HSE06 (partly with r2SCAN force constants) + T-matrix and Boltzmann transport gives B incorporated on the Si sublattice (BSi) in 4H-SiC in P6$_{3}$mc (4H, hexagonal silicon site, -1 charge state, defect density 1e20 cm⁻³, electron-phonon scattering neglected) (remark: the same calculation in r2SCAN missed its lab check on dopants that give free carriers; the defect's scattering is probably a little low) a mode-averaged phonon-defect scattering rate at ν = 2 THz of 0.032 ns⁻¹, a mode-averaged phonon-defect scattering rate at ν = 3 THz of 0.16 ns⁻¹, a mode-averaged phonon-defect scattering rate at ν = 4 THz of 0.48 ns⁻¹, a mode-averaged phonon-defect scattering rate at ν = 6 THz of 2.5 ns⁻¹, a mode-averaged phonon-defect scattering rate at ν = 8 THz of 12 ns⁻¹ and a mode-averaged phonon-defect scattering rate at ν = 12 THz of 75 ns⁻¹.